Formula & Symmetry & Method & Remark & Mixing energy relative to ThTlAuSe3 and ThTlAuS3 in the Cmcm structure [meV atom⁻¹] \\
\hline
orthorhombic ThTlAuSeS2 & Cmcm, orthorhombic & DFT (r2SCAN) & doubtful: it includes the strain energy of another functional's geometry & 1.452 \\